Simulation summary

transition-state theory on r²SCAN+rVV10 gives the etch step (*Si)2SiCl2 + Cl(g) → (*Si)SiCl3 + *Si• (Cl• breaking the Si-Si back bond; once the site has reacted with 1 Cl2) on Si(100)-(2×1), with one Cl on each dimer atom (1.18 nm² cell) (remark: this method missed its lab check on barriers; includes the strain of a crowded layer; semilocal DFT tends to lower or remove radicals' barriers; the path was followed in a higher electronic state; the saddle may be that of another motion) a lg(k/s⁻¹) at 25 °C, reactant already adsorbed of 10.0, a lg(k/s⁻¹) at 250 °C, reactant already adsorbed of 11.0 and a lg(k/s⁻¹) at 600 °C, reactant already adsorbed of 11.4.
transition-state theory on ωB97M-V//r²SCAN+rVV10 with a CCSD(T) cluster correction gives the reaction GeH2(g) + Cl* → GeH2Cl* (insertion in a surface bond) at a surface Ge atom next to Ge on Cl-covered Si(001)-2×1 (in-plane supercell area 2.36 nm²) (remark: not checked against measurements; a barrierless path may exist) a common logarithm of the rate constant in s⁻¹ for the adsorbed reactant to cross the barrier at 800 °C of 11.8 and a common logarithm of the rate constant in s⁻¹ for the adsorbed reactant to cross the barrier at 1000 °C of 11.9.
transition-state theory on rev-vdW-DF2//r²SCAN+rVV10 gives the reaction O-Hf(NEt2)3* → O-Hf(NEt2)(NEtCHMe)* + HNEt2 (hydrogen transfer between ligands; following O-H* + Hf(NEt2)4 → O-Hf(NEt2)3* + HNEt2; the grafted Hf is bonded to one O and one OH of the surface) on hydroxylated (101) surface of α-cristobalite SiO2, 4.9 OH nm⁻², all single silanols (in-plane supercell area 1.63 nm²) (remark: not checked against measurements; the products lie above the transition state) a log10[k(100 °C)/s⁻¹] of -5.3, a log10[k(200 °C)/s⁻¹] of -1.4, a log10[k(300 °C)/s⁻¹] of 1.1 and a log10[k(400 °C)/s⁻¹] of 2.9.